Computed values

Compound & Space group & Case & Functional & Remark & Result \\
\hline
orthorhombic Cs1 K1 S1 & Pnma & lattice fixed to that of RbKS & SCAN & - & calculated band gap 3.3 eV \\
tetragonal Hf3 O8 Zr1 & I$\bar{4}$2m & (001)-plane biaxial strain: +2% & DFT-LDA & doubtful & hole effective mass (harmonic mean over directions) 1.386 m0 \\